Computed values

Formula	Space group	Case	Theory	Remark	⁶⁹Ga quadrupole coupling constant [MHz]	Voronoi atomic spin population ρ [electrons]
theta-alumina	No. 12	hafnium–gallium complex (Hf$_{\mathrm{Al}}$–Ga$_{\mathrm{Al}}$), charge 0, spin 1/2, on the Al site with 4 O at a mean 1.77 Å and the Al site with 6 O at a mean 1.93 Å, about C1 symmetry, nucleus: Ga with 4 O at 1.86 to 1.87 Å, part of the defect, 2.93 Å from the atom with the most spin	DD-PBE0 on HSE06 geometries	this charge is never the stable one	15.7	0.165